Simulation summary

FeZn₂(001) (I4₁/amd, #141), 16.3 Å thick by PBEsol → density of states within about 0.2 eV of the Fermi level 0.607 states/eV per atom, spin polarisation near the Fermi level -48.26 %, largest spin moment on one atom 2.314 μB
Ge2SnF8 (C2/m) by vdW-DF-cx → energy of formation -2.41 eV/atom